First-principles data

## F on O's site in a stack of monoclinic HfO2(010) between Pt(111) electrodes, 2.4 Å from the electrode's outer plane at interface 1, at a site bonded to 2 Hf + 1 Pt, 9.4×10¹³ per cm²
r2SCAN results
remark: one site in one model; not checked against measurements
defect formation energy at the electrode Fermi level, referenced to F₂ and O₂ molecules: -1.16 eV

## gas-phase DEA reaction GeBr₄ + e⁻ → GeBr₃ + Br⁻
r2SCAN-D4//ωB97X-D3(BJ) results
remark: not checked against measurements
minimum energy thermochemically required for the reaction at 0 K: -0.34 eV

## NH₃ on SH/H-terminated Ge(100)-(2×1), one of each per dimer, with the SH groups all on one side of the dimer row, coverage 0.78 per nm², intact
RPBE-D3//r2SCAN+rVV10 results
remark: not checked against measurements
adsorption energy (negative if bound): -0.41 eV

## Σ83 (735)[11-2] symmetric tilt grain boundary in fluorite NiSi2
PBEsol results
remark: not checked against measurements
σ_GB (grain boundary energy): 0.949 J/m^2